Relaxed structures from a DFT study of the etch step (*Ge)2(*GeH)Ge(CH3) + HCl(g) → (*Ge)2GeCl(CH3) + *GeH2 (HCl breaking the Ge-Ge dimer bond) on Ge(100)-(2×1), with one H on each dimer atom

They can include metastable forms, forms that only their symmetry keeps from distorting, and reference structures, such as a clean host or a free molecule. Many lattices were held, and may come from another functional. Learned potentials proposed many of the starting structures, and made any amorphous part.

A slab (1 C, 56 Ge and 26 H atoms), relaxed in r2SCAN+rVV10 with the first 32 atoms held:
83
Lattice="11.3135 0 0 0 11.3135 0 0 0 25" pbc="T T F"
H 3.677 0.849 6.007
H 9.331 0.846 6
H 4.808 1.98 6.007
H 10.467 1.982 6
H 0.846 3.674 6
H 6.505 3.677 6.007
H 1.982 4.811 6
H 7.637 4.808 6.007
H 3.674 6.503 6
H 9.334 6.505 6.007
H 4.811 7.639 6
H 10.465 7.637 6.007
H 0.849 9.334 6.007
H 6.503 9.331 6
H 1.98 10.465 6.007
H 7.639 10.467 6
Ge 2.828 0 6.937
Ge 8.485 0 6.937
Ge 0 2.828 6.937
Ge 5.657 2.828 6.937
Ge 2.828 5.657 6.937
Ge 8.485 5.657 6.937
Ge 0 8.485 6.937
Ge 5.657 8.485 6.937
Ge 1.414 1.414 8.352
Ge 7.071 1.414 8.352
Ge 4.243 4.243 8.352
Ge 9.899 4.243 8.352
Ge 1.414 7.071 8.352
Ge 7.071 7.071 8.352
Ge 4.243 9.899 8.352
Ge 9.899 9.899 8.352
Ge 11.293 0.02 9.762
Ge 8.51 2.803 9.762
Ge 2.802 2.855 9.762
Ge 0.019 5.638 9.762
Ge 5.636 5.678 9.762
Ge 2.854 8.46 9.762
Ge 8.459 8.511 9.763
Ge 5.676 11.295 9.762
Ge 4.241 1.419 11.092
Ge 7.073 4.241 11.091
Ge 9.894 7.071 11.093
Ge 1.415 9.896 11.091
Ge 9.901 1.411 11.263
Ge 1.41 4.246 11.263
Ge 4.244 7.068 11.263
Ge 7.068 9.904 11.263
Ge 2.828 0.001 12.457
Ge 5.655 2.832 12.46
Ge 8.482 5.656 12.463
Ge 11.31 8.486 12.458
Ge 8.483 0.002 12.728
Ge 11.312 2.83 12.726
Ge 2.829 5.654 12.727
Ge 5.659 8.484 12.725
Ge 1.496 1.336 14.018
Ge 6.99 1.501 14.022
Ge 4.331 4.168 14.024
Ge 9.813 4.32 14.024
Ge 7.145 6.983 14.024
Ge 1.33 7.152 14.018
Ge 9.977 9.817 14.021
Ge 4.16 9.98 14.017
Ge 5.126 0.531 15.281
Ge 3.359 2.301 15.28
Ge 7.946 3.366 15.288
Ge 6.175 5.138 15.319
Ge 10.781 6.184 15.282
Ge 9.012 7.952 15.279
Ge 2.294 9.019 15.278
Ge 0.526 10.788 15.281
H 5.504 0.149 16.732
H 2.976 2.674 16.733
H 8.334 2.977 16.737
H 11.161 5.807 16.734
H 8.64 8.335 16.733
H 2.676 8.638 16.729
H 0.149 11.166 16.734
H 4.881 6.384 17.129
C 5.667 5.628 17.164
H 5.296 4.746 17.69
H 6.533 6.029 17.694

A slab (1 C, 1 Cl, 56 Ge and 27 H atoms), relaxed in r2SCAN+rVV10 with the first 32 atoms held:
85
Lattice="11.3135 0 0 0 11.3135 0 0 0 27.5" pbc="T T F"
H 3.677 0.849 6.007
H 9.331 0.846 6
H 4.808 1.98 6.007
H 10.467 1.982 6
H 0.846 3.674 6
H 6.505 3.677 6.007
H 1.982 4.811 6
H 7.637 4.808 6.007
H 3.674 6.503 6
H 9.334 6.505 6.007
H 4.811 7.639 6
H 10.465 7.637 6.007
H 0.849 9.334 6.007
H 6.503 9.331 6
H 1.98 10.465 6.007
H 7.639 10.467 6
Ge 2.828 0 6.937
Ge 8.485 0 6.937
Ge 0 2.828 6.937
Ge 5.657 2.828 6.937
Ge 2.828 5.657 6.937
Ge 8.485 5.657 6.937
Ge 0 8.485 6.937
Ge 5.657 8.485 6.937
Ge 1.414 1.414 8.352
Ge 7.071 1.414 8.352
Ge 4.243 4.243 8.352
Ge 9.899 4.243 8.352
Ge 1.414 7.071 8.352
Ge 7.071 7.071 8.352
Ge 4.243 9.899 8.352
Ge 9.899 9.899 8.352
Ge 11.291 0.024 9.762
Ge 8.506 2.808 9.764
Ge 2.805 2.851 9.762
Ge 0.021 5.634 9.763
Ge 5.635 5.68 9.762
Ge 2.849 8.466 9.765
Ge 8.464 8.506 9.765
Ge 5.678 11.291 9.762
Ge 4.241 1.413 11.09
Ge 7.071 4.245 11.094
Ge 9.899 7.07 11.097
Ge 1.411 9.902 11.094
Ge 9.899 1.414 11.265
Ge 1.412 4.242 11.263
Ge 4.245 7.072 11.263
Ge 7.071 9.901 11.265
Ge 2.828 0 12.461
Ge 5.655 2.827 12.454
Ge 8.484 5.656 12.466
Ge 11.311 8.489 12.461
Ge 11.312 2.826 12.731
Ge 2.83 5.656 12.722
Ge 5.662 8.483 12.73
Ge 8.489 11.312 12.732
Ge 1.496 1.331 14.026
Ge 6.98 1.49 14.018
Ge 4.33 4.16 14.012
Ge 9.82 4.325 14.029
Ge 7.15 6.982 14.029
Ge 1.332 7.151 14.012
Ge 9.98 9.814 14.032
Ge 4.162 9.979 14.022
Ge 5.121 0.53 15.291
Ge 3.359 2.303 15.284
Ge 7.932 3.37 15.268
Ge 6.155 5.146 15.314
Ge 10.794 6.187 15.289
Ge 9.017 7.947 15.295
Ge 2.299 9.009 15.283
Ge 0.534 10.78 15.292
H 5.509 0.148 16.739
H 2.976 2.686 16.734
H 8.327 2.94 16.713
H 11.207 5.806 16.727
H 8.642 8.329 16.746
H 2.678 8.621 16.733
H 0.165 11.153 16.747
H 4.702 6.35 16.991
C 5.553 5.674 17.108
H 6.354 6.182 17.645
H 5.236 4.795 17.674
H 8.678 4.225 17.962
Cl 8.871 5.203 18.779

A slab (1 C, 1 Cl, 56 Ge and 27 H atoms), relaxed in r2SCAN+rVV10 with the first 32 atoms held:
85
Lattice="11.3135 0 0 0 11.3135 0 0 0 27.5" pbc="T T F"
H 3.677 0.849 6.007
H 9.331 0.846 6
H 4.808 1.98 6.007
H 10.467 1.982 6
H 0.846 3.674 6
H 6.505 3.677 6.007
H 1.982 4.811 6
H 7.637 4.808 6.007
H 3.674 6.503 6
H 9.334 6.505 6.007
H 4.811 7.639 6
H 10.465 7.637 6.007
H 0.849 9.334 6.007
H 6.503 9.331 6
H 1.98 10.465 6.007
H 7.639 10.467 6
Ge 2.828 0 6.937
Ge 8.485 0 6.937
Ge 0 2.828 6.937
Ge 5.657 2.828 6.937
Ge 2.828 5.657 6.937
Ge 8.485 5.657 6.937
Ge 0 8.485 6.937
Ge 5.657 8.485 6.937
Ge 1.414 1.414 8.352
Ge 7.071 1.414 8.352
Ge 4.243 4.243 8.352
Ge 9.899 4.243 8.352
Ge 1.414 7.071 8.352
Ge 7.071 7.071 8.352
Ge 4.243 9.899 8.352
Ge 9.899 9.899 8.352
Ge 11.287 0.026 9.765
Ge 2.836 2.842 9.763
Ge 8.513 2.802 9.765
Ge 0.006 5.645 9.762
Ge 5.63 5.684 9.766
Ge 2.845 8.468 9.762
Ge 8.471 8.475 9.765
Ge 5.671 11.307 9.754
Ge 4.282 1.438 11.137
Ge 7.073 4.244 11.089
Ge 1.411 9.903 11.093
Ge 1.434 4.256 11.206
Ge 9.867 7.029 11.151
Ge 7.063 9.891 11.197
Ge 9.9 1.416 11.275
Ge 4.236 7.079 11.267
Ge 2.83 0.016 12.455
Ge 5.715 2.866 12.529
Ge 11.299 8.484 12.456
Ge 8.428 5.604 12.554
Ge 0.037 2.881 12.671
Ge 2.8 5.665 12.71
Ge 5.647 8.536 12.689
Ge 8.44 11.275 12.671
Ge 1.493 1.371 13.985
Ge 7.019 1.443 14.044
Ge 4.289 4.172 14.016
Ge 7.113 7.069 14.022
Ge 1.313 7.17 14.03
Ge 9.947 9.821 13.987
Ge 4.148 10.002 14.026
Ge 9.864 4.292 14.055
H 9.932 1.368 15.089
Ge 0.478 10.841 15.224
Ge 5.121 0.539 15.305
Ge 3.347 2.304 15.291
Ge 8.851 2.455 15.297
Ge 10.772 6.194 15.308
Ge 9.007 7.971 15.296
Ge 2.234 9.091 15.264
Ge 5.607 5.711 15.379
H 3.457 6.795 16.153
C 4.409 6.588 16.642
H 2.953 2.7 16.733
H 8.629 8.37 16.741
H 2.546 8.799 16.749
H 0.116 11.202 16.684
H 5.487 0.153 16.757
H 8.707 2.578 16.81
Cl 6.923 4.637 16.778
H 11.157 5.841 16.763
H 4.834 7.514 17.032
H 4.247 5.883 17.459

A slab (1 C, 1 Cl, 56 Ge and 27 H atoms), relaxed in r2SCAN+rVV10 with the first 32 atoms held:
85
Lattice="11.3135 0 0 0 11.3135 0 0 0 27.5" pbc="T T F"
H 3.677 0.849 6.007
H 9.331 0.846 6
H 4.808 1.98 6.007
H 10.467 1.982 6
H 0.846 3.674 6
H 6.505 3.677 6.007
H 1.982 4.811 6
H 7.637 4.808 6.007
H 3.674 6.503 6
H 9.334 6.505 6.007
H 4.811 7.639 6
H 10.465 7.637 6.007
H 0.849 9.334 6.007
H 6.503 9.331 6
H 1.98 10.465 6.007
H 7.639 10.467 6
Ge 2.828 0 6.937
Ge 8.485 0 6.937
Ge 0 2.828 6.937
Ge 5.657 2.828 6.937
Ge 2.828 5.657 6.937
Ge 8.485 5.657 6.937
Ge 0 8.485 6.937
Ge 5.657 8.485 6.937
Ge 1.414 1.414 8.352
Ge 7.071 1.414 8.352
Ge 4.243 4.243 8.352
Ge 9.899 4.243 8.352
Ge 1.414 7.071 8.352
Ge 7.071 7.071 8.352
Ge 4.243 9.899 8.352
Ge 9.899 9.899 8.352
Ge 11.291 0.023 9.762
Ge 8.508 2.805 9.764
Ge 2.804 2.852 9.763
Ge 0.022 5.634 9.761
Ge 5.634 5.68 9.763
Ge 2.851 8.464 9.765
Ge 8.462 8.509 9.763
Ge 5.679 11.291 9.761
Ge 4.242 1.413 11.09
Ge 7.072 4.243 11.092
Ge 9.899 7.07 11.091
Ge 1.413 9.901 11.094
Ge 9.901 1.413 11.265
Ge 1.413 4.245 11.263
Ge 4.245 7.073 11.265
Ge 7.07 9.902 11.264
Ge 2.829 0 12.46
Ge 5.656 2.829 12.456
Ge 8.485 5.658 12.46
Ge 0 8.484 12.458
Ge 0.001 2.828 12.728
Ge 2.831 5.655 12.724
Ge 5.662 8.486 12.731
Ge 8.488 11.31 12.729
Ge 1.497 1.333 14.023
Ge 6.985 1.489 14.016
Ge 4.332 4.165 14.017
Ge 9.823 4.328 14.02
Ge 7.152 6.983 14.025
Ge 1.334 7.151 14.015
Ge 9.98 9.811 14.025
Ge 4.162 9.982 14.022
Ge 5.124 0.532 15.29
Ge 3.36 2.305 15.283
Ge 7.939 3.371 15.258
Ge 6.166 5.146 15.315
Ge 10.793 6.186 15.287
Ge 9.018 7.947 15.292
Ge 2.296 9.014 15.282
Ge 0.528 10.784 15.285
H 5.509 0.154 16.74
H 2.979 2.681 16.735
H 8.329 2.949 16.704
H 11.197 5.802 16.727
H 8.642 8.33 16.742
H 2.675 8.633 16.734
H 0.152 11.16 16.737
H 4.811 6.398 17.049
C 5.617 5.665 17.129
H 5.256 4.792 17.675
H 6.458 6.105 17.665
H 8.736 4.245 17.969
Cl 8.956 5.151 18.86

A slab (1 C, 1 Cl, 56 Ge and 27 H atoms), relaxed in r2SCAN+rVV10 with the first 32 atoms held:
85
Lattice="11.3135 0 0 0 11.3135 0 0 0 27.5" pbc="T T F"
H 3.677 0.849 6.007
H 9.331 0.846 6
H 4.808 1.98 6.007
H 10.467 1.982 6
H 0.846 3.674 6
H 6.505 3.677 6.007
H 1.982 4.811 6
H 7.637 4.808 6.007
H 3.674 6.503 6
H 9.334 6.505 6.007
H 4.811 7.639 6
H 10.465 7.637 6.007
H 0.849 9.334 6.007
H 6.503 9.331 6
H 1.98 10.465 6.007
H 7.639 10.467 6
Ge 2.828 0 6.937
Ge 8.485 0 6.937
Ge 0 2.828 6.937
Ge 5.657 2.828 6.937
Ge 2.828 5.657 6.937
Ge 8.485 5.657 6.937
Ge 0 8.485 6.937
Ge 5.657 8.485 6.937
Ge 1.414 1.414 8.352
Ge 7.071 1.414 8.352
Ge 4.243 4.243 8.352
Ge 9.899 4.243 8.352
Ge 1.414 7.071 8.352
Ge 7.071 7.071 8.352
Ge 4.243 9.899 8.352
Ge 9.899 9.899 8.352
Ge 11.29 0.024 9.762
Ge 8.508 2.806 9.763
Ge 2.805 2.852 9.763
Ge 0.022 5.634 9.761
Ge 5.633 5.682 9.762
Ge 2.85 8.465 9.764
Ge 8.462 8.509 9.764
Ge 5.68 11.291 9.761
Ge 4.244 1.414 11.09
Ge 7.072 4.245 11.089
Ge 9.901 7.071 11.092
Ge 1.414 9.902 11.093
Ge 9.899 1.414 11.265
Ge 1.412 4.244 11.263
Ge 4.245 7.076 11.264
Ge 7.071 9.903 11.264
Ge 2.831 0.002 12.461
Ge 5.66 2.829 12.453
Ge 8.486 5.658 12.458
Ge 0.003 8.486 12.458
Ge 0 2.828 12.728
Ge 2.832 5.657 12.721
Ge 5.663 8.488 12.731
Ge 8.489 11.311 12.731
Ge 1.496 1.334 14.021
Ge 6.986 1.494 14.018
Ge 4.334 4.168 14.011
Ge 9.824 4.33 14.02
Ge 7.156 6.987 14.023
Ge 1.338 7.151 14.014
Ge 9.984 9.813 14.024
Ge 4.166 9.984 14.025
Ge 5.123 0.54 15.29
Ge 3.358 2.31 15.278
Ge 7.938 3.379 15.257
Ge 6.164 5.154 15.31
Ge 10.795 6.188 15.285
Ge 9.022 7.948 15.29
Ge 2.3 9.015 15.282
Ge 0.532 10.784 15.285
H 5.505 0.168 16.743
H 2.98 2.688 16.732
H 8.329 2.956 16.702
H 11.195 5.804 16.726
H 8.645 8.326 16.741
H 2.678 8.633 16.734
H 0.154 11.161 16.737
H 4.834 6.434 17.045
C 5.6 5.659 17.123
H 5.181 4.789 17.632
H 6.449 6.038 17.693
H 8.727 4.22 17.945
Cl 8.947 5.114 18.849

A slab (1 C, 1 Cl, 56 Ge and 27 H atoms), relaxed in r2SCAN+rVV10 with the first 32 atoms held:
85
Lattice="11.3135 0 0 0 11.3135 0 0 0 27.5" pbc="T T F"
H 3.677 0.849 6.007
H 9.331 0.846 6
H 4.808 1.98 6.007
H 10.467 1.982 6
H 0.846 3.674 6
H 6.505 3.677 6.007
H 1.982 4.811 6
H 7.637 4.808 6.007
H 3.674 6.503 6
H 9.334 6.505 6.007
H 4.811 7.639 6
H 10.465 7.637 6.007
H 0.849 9.334 6.007
H 6.503 9.331 6
H 1.98 10.465 6.007
H 7.639 10.467 6
Ge 2.828 0 6.937
Ge 8.485 0 6.937
Ge 0 2.828 6.937
Ge 5.657 2.828 6.937
Ge 2.828 5.657 6.937
Ge 8.485 5.657 6.937
Ge 0 8.485 6.937
Ge 5.657 8.485 6.937
Ge 1.414 1.414 8.352
Ge 7.071 1.414 8.352
Ge 4.243 4.243 8.352
Ge 9.899 4.243 8.352
Ge 1.414 7.071 8.352
Ge 7.071 7.071 8.352
Ge 4.243 9.899 8.352
Ge 9.899 9.899 8.352
Ge 11.292 0.023 9.762
Ge 8.507 2.807 9.763
Ge 2.805 2.852 9.763
Ge 0.021 5.634 9.761
Ge 5.635 5.681 9.762
Ge 2.851 8.464 9.764
Ge 8.462 8.508 9.763
Ge 5.68 11.29 9.762
Ge 4.244 1.414 11.089
Ge 7.074 4.246 11.092
Ge 9.899 7.069 11.091
Ge 1.415 9.902 11.092
Ge 9.899 1.412 11.262
Ge 1.412 4.244 11.261
Ge 4.247 7.075 11.263
Ge 7.07 9.898 11.263
Ge 2.832 0.003 12.459
Ge 5.659 2.829 12.452
Ge 8.489 5.656 12.463
Ge 0.001 8.485 12.452
Ge 0 2.826 12.724
Ge 2.833 5.656 12.719
Ge 5.665 8.484 12.731
Ge 8.49 11.307 12.728
Ge 1.498 1.336 14.019
Ge 6.99 1.493 14.015
Ge 4.334 4.167 14.012
Ge 9.826 4.325 14.022
Ge 7.157 6.984 14.027
Ge 1.34 7.153 14.007
Ge 9.986 9.811 14.021
Ge 4.168 9.983 14.021
Ge 5.127 0.536 15.286
Ge 3.362 2.308 15.279
Ge 7.94 3.375 15.263
Ge 6.165 5.149 15.313
Ge 10.802 6.187 15.279
Ge 9.025 7.947 15.29
Ge 2.303 9.015 15.276
Ge 0.536 10.783 15.278
H 5.505 0.161 16.739
H 2.984 2.683 16.733
H 8.334 2.959 16.711
H 11.21 5.804 16.718
H 8.651 8.33 16.741
H 2.676 8.636 16.731
H 0.16 11.154 16.732
C 5.614 5.662 17.128
H 4.814 6.402 17.056
H 5.243 4.786 17.665
H 6.458 6.086 17.671
H 8.778 4.248 17.999
Cl 8.962 5.18 18.87

A slab (1 C, 1 Cl, 56 Ge and 27 H atoms), relaxed in r2SCAN+rVV10 with the first 32 atoms held:
85
Lattice="11.3135 0 0 0 11.3135 0 0 0 27.5" pbc="T T F"
H 3.677 0.849 6.007
H 9.331 0.846 6
H 4.808 1.98 6.007
H 10.467 1.982 6
H 0.846 3.674 6
H 6.505 3.677 6.007
H 1.982 4.811 6
H 7.637 4.808 6.007
H 3.674 6.503 6
H 9.334 6.505 6.007
H 4.811 7.639 6
H 10.465 7.637 6.007
H 0.849 9.334 6.007
H 6.503 9.331 6
H 1.98 10.465 6.007
H 7.639 10.467 6
Ge 2.828 0 6.937
Ge 8.485 0 6.937
Ge 0 2.828 6.937
Ge 5.657 2.828 6.937
Ge 2.828 5.657 6.937
Ge 8.485 5.657 6.937
Ge 0 8.485 6.937
Ge 5.657 8.485 6.937
Ge 1.414 1.414 8.352
Ge 7.071 1.414 8.352
Ge 4.243 4.243 8.352
Ge 9.899 4.243 8.352
Ge 1.414 7.071 8.352
Ge 7.071 7.071 8.352
Ge 4.243 9.899 8.352
Ge 9.899 9.899 8.352
Ge 11.288 0.026 9.763
Ge 2.839 2.841 9.765
Ge 8.512 2.801 9.765
Ge 0.004 5.643 9.755
Ge 5.63 5.684 9.765
Ge 2.85 8.465 9.762
Ge 8.47 8.478 9.766
Ge 5.67 11.31 9.762
Ge 7.07 4.244 11.089
Ge 9.873 7.03 11.142
Ge 1.415 9.904 11.089
Ge 4.289 1.45 11.153
Ge 1.423 4.251 11.196
Ge 7.057 9.884 11.207
Ge 9.899 1.414 11.272
Ge 4.238 7.078 11.267
Ge 11.303 8.483 12.45
Ge 2.833 0.014 12.453
Ge 8.442 5.598 12.539
Ge 5.715 2.89 12.558
Ge 0.039 2.873 12.67
Ge 2.782 5.663 12.687
Ge 5.654 8.517 12.708
Ge 8.438 11.277 12.67
Ge 1.496 1.363 13.984
Ge 4.247 4.203 14.028
Ge 9.87 4.289 14.048
Ge 7.135 7.032 14.027
Ge 1.316 7.162 14.018
Ge 9.95 9.82 13.979
Ge 4.149 10 14.026
Ge 7.027 1.449 14.056
H 9.95 1.374 15.086
Ge 0.483 10.828 15.221
Ge 5.121 0.542 15.303
Ge 3.343 2.305 15.295
Ge 8.864 2.455 15.302
Ge 10.777 6.193 15.299
Ge 9.015 7.968 15.288
Ge 2.233 9.071 15.259
Ge 5.594 5.717 15.394
H 4.508 7.841 16.271
H 2.948 2.674 16.744
C 4.702 6.86 16.701
H 8.639 8.36 16.736
H 2.526 8.758 16.742
H 0.119 11.189 16.679
H 5.472 0.158 16.759
H 8.746 2.59 16.816
Cl 6.705 4.396 16.762
H 11.164 5.837 16.753
H 3.767 6.415 17.044
H 5.389 6.965 17.543

A slab (1 C, 1 Cl, 56 Ge and 27 H atoms), relaxed in r2SCAN+rVV10 with the first 32 atoms held:
85
Lattice="11.3135 0 0 0 11.3135 0 0 0 27.5" pbc="T T F"
H 3.677 0.848 6.007
H 9.331 0.846 6
H 4.808 1.98 6.007
H 10.467 1.982 6
H 0.846 3.674 6
H 6.505 3.677 6.007
H 1.982 4.811 6
H 7.637 4.808 6.007
H 3.674 6.503 6
H 9.334 6.505 6.007
H 4.811 7.639 6
H 10.465 7.637 6.007
H 0.848 9.334 6.007
H 6.503 9.331 6
H 1.98 10.465 6.007
H 7.639 10.467 6
Ge 2.828 0 6.937
Ge 8.485 0 6.937
Ge 0 2.828 6.937
Ge 5.657 2.828 6.937
Ge 2.828 5.657 6.937
Ge 8.485 5.657 6.937
Ge 0 8.485 6.937
Ge 5.657 8.485 6.937
Ge 1.414 1.414 8.352
Ge 7.071 1.414 8.352
Ge 4.243 4.243 8.352
Ge 9.899 4.243 8.352
Ge 1.414 7.071 8.352
Ge 7.071 7.071 8.352
Ge 4.243 9.899 8.352
Ge 9.899 9.899 8.352
Ge 11.287 0.026 9.765
Ge 2.835 2.845 9.766
Ge 8.514 2.801 9.767
Ge 0.004 5.643 9.762
Ge 5.631 5.683 9.768
Ge 2.849 8.464 9.763
Ge 8.472 8.476 9.766
Ge 5.669 11.311 9.757
Ge 4.283 1.444 11.146
Ge 7.073 4.244 11.094
Ge 1.413 9.902 11.092
Ge 1.429 4.256 11.209
Ge 9.868 7.028 11.154
Ge 7.063 9.892 11.197
Ge 9.902 1.416 11.276
Ge 4.237 7.077 11.269
Ge 2.832 0.013 12.456
Ge 5.721 2.869 12.544
Ge 11.306 8.479 12.457
Ge 8.43 5.601 12.559
Ge 0.036 2.879 12.677
Ge 2.799 5.658 12.709
Ge 5.653 8.531 12.69
Ge 8.443 11.274 12.671
Ge 1.494 1.365 13.987
Ge 4.282 4.177 14.03
Ge 7.113 7.063 14.028
Ge 1.317 7.162 14.032
Ge 9.954 9.818 13.984
Ge 4.151 9.996 14.022
Ge 7.027 1.439 14.052
Ge 9.864 4.29 14.061
H 9.939 1.366 15.096
Ge 0.484 10.831 15.228
Ge 5.122 0.532 15.305
Ge 3.347 2.297 15.297
Ge 8.856 2.452 15.304
Ge 10.772 6.194 15.312
Ge 9.009 7.972 15.296
Ge 2.241 9.081 15.266
Ge 5.594 5.723 15.393
H 3.449 6.739 16.307
H 2.955 2.676 16.744
C 4.467 6.657 16.686
H 8.632 8.373 16.741
H 0.121 11.191 16.688
H 5.481 0.141 16.757
H 8.716 2.573 16.818
Cl 6.9 4.605 16.768
H 11.156 5.839 16.767
H 2.554 8.79 16.75
H 4.857 7.653 16.905
H 4.466 6.058 17.598
